1. Mg$_{2}$Ni (I4/mcm, No. 140): r²SCAN formation energy per atom -0.12 eV atom⁻¹ [expt.: Mg2Ni (P6222): formation enthalpy = -51.9 kJ/mol, or -0.179 eV/atom]
2. Tl4AgBr3I2 (C2/m): r²SCAN formation energy per atom -0.86 eV atom⁻¹
3. PtCu$_{2}$Al (F$\bar{4}$3m, No. 216): RPA@r2SCAN formation energy per atom -0.48 eV atom⁻¹
4. CaMgZn$_{2}$Al$_{2}$ (P$\bar{3}$m1, No. 164): r²SCAN formation energy per atom -0.21 eV atom⁻¹